Computed values

amorphous In-Ga-Zn oxide (In:Ga:Zn = 1:4:1), In atom (bonded to 5 O at 1.99 to 2.55 Å), defect-free, quenched sample 3; DFT (r2SCAN) (remark: such values missed their lab check, which had only other elements; a learned potential made the glass); ¹¹⁵In NQCC (C_Q) -343 MHz; quadrupolar asymmetry 0.55
AlH(CH3)2* → Al(CH3)2* + H* on Al-terminated θ-CuAl2(001) with 6.8 I/nm² preadsorbed, lateral cell area: 1.46 nm²; harmonic transition-state theory on rev-vdW-DF2 (remark: this method missed its lab check on clean surfaces' barriers; the surface itself rearranges; an adsorbed state may be short-lived; the layer rearranges into a higher form than its reference, and a lower one may exist); log₁₀ of the forward rate constant k_f (s⁻¹) at 200 °C 5.7; log₁₀ of the forward rate constant k_f (s⁻¹) at 300 °C 7.0; log₁₀ of the forward rate constant k_f (s⁻¹) at 400 °C 7.9